Simulation summary

When Co3Ru in P-6m2 is calculated with PBEsol+DMFT at 600 K with a fixed double counting, the magnetic ions' share of the states at the poorer edge of the gap by DMFT, taken as 0 if there is no gap or a wide band sets it is 0.00 %.